* SnNa₂MgS₄ in P-42m, tetragonal, on the lattice of MgAg2SnS4: r²SCANh calculated minimum direct band gap 2.985 eV